Calculated properties

DFT (r2SCAN) gives monoclinic C6H6S6 (P21/c) (at 3 GPa) a calculated bandgap energy of 2.52 eV. SCAN+rVV10 gives SrCa3O4 (Pm-3m) a calculated bandgap energy of 3.82 eV. DFT (PBEsol) predicts that orthorhombic AgAsF4 (Pmn21) has a calculated bandgap energy of 2.11 eV. r²SCAN+D3(BJ) predicts that C18H8N4O2 (C2/m) (at 6 GPa) has a calculated bandgap energy of 1.29 eV. MS2 predicts that orthorhombic Ge2Si11C (Imm2) has a calculated bandgap energy of 0.20 eV. DFT (LDA) gives tetragonal Ca2Ni4AgBi3 (P-4m2) a calculated bandgap energy of 0.00 eV. DFT (PBEsol) gives Zr3Ir2PdZnIn2 (Amm2) a calculated bandgap energy of 0.00 eV. HSE12s gives tetragonal LaCdIn2Al4 (P4/mmm) (+3% uniaxial strain along [110]) a calculated bandgap energy of 0.00 eV.